First-principles data

DFT (r2SCAN) predicts that K2LaBiS4 (P2/m) has a mean distance d_avg of the 6 nearest atoms from the K site of 3.227 Å.